First-principles data

## KMnCl3 (space group P4/mbm)
PET-OMat-S (machine-learned potential) results
remark: not the ground state; without LO-TO splitting
highest zone-center phonon: 252 cm⁻¹

## silver tellurite (space group No. 14)
r²SCAN results
calculated smallest direct gap: 2.146 eV

## Hf3Lu4O12 (space group No. 2), (110) face, thickness t = 7.8 Å
r2SCAN+D3(BJ)-ATM results
surface energy: 1.54 J/m²

## Sc2GeS (space group R-3m), (10-10) surface, 6.4 Å film
GGA-PBEsol results
work function: 3.75 eV

## Ga5CoY (space group No. 123), substitutional Fe impurity at the Co site, 1/4 substitution
PET-OMat-S (machine-learned potential) results
substitution energy: 0.37 eV

## TiZrTe3 (space group No. 11), (010) face, thickness t = 9.5 Å
HSE06 results
remark: doubtful: it includes the strain energy of another functional's geometry
surface energy: 0.59 J/m²

## CuNi2Ru2 (space group No. 139), (110) face, thickness t = 5.5 Å
r²SCAN results
work function: 4.82 eV

## AlLiP2S6, substitutional Te impurity at the P site in a sheet, 1/8 substitution
r²SCAN results
electron affinity: 5.09 eV